DFT results

According to RPBE ΔSCF on r2SCAN+rVV10 geometries, a surface Ta atom (bonded to 10 Ta, and to Si of the adsorbate; level with the adsorbate-free surface's top heavy atom) beside the adsorbed product of the step SiHMe3 → SiMe3* + H* on bare Ta(110) (coverage 0.81 per nm²) (remark: its lab check passed, but had no case like this; the product may have lower forms) has a Ta 4f7/2 core-level binding energy relative to E_F (calibrated against one experimental peak) of 21.88 eV and a Ta 4f7/2 chemical shift referenced to the substrate's own Ta 4f7/2 line of 0.32 eV.